Simulation summary

When YCo2Ru2B4 (yttrium cobalt ruthenium boride) (#59) is calculated with r2SCAN, the formation energy from the elements is -0.4 eV per atom. We ran r²SCAN+U on MnGa2O4 (manganese gallium oxide) (#74) and found that its formation energy from the elements is -2.1 eV per atom.